Computed values

Compound & Space group & Functional & dNN(Ti–Te) [angstrom] & Minimum Te–Te interatomic distance [angstrom] & dNN(U–Te) [angstrom] & dNN(Cs–Te) [angstrom] \\
\hline
orthorhombic CsUTiTe5 & Pmma, No. 51 & r2SCAN+rVV10 & 2.78 & 3.07 & 3.09 & 3.92 \\